La₄Al₆O₁₅ (C2/c) / r2SCAN / mean net atomic charge of La from Bader analysis: 2.23 e / mean net atomic charge of Al from Bader analysis: 2.55 e / mean net atomic charge of O from Bader analysis: -1.61 e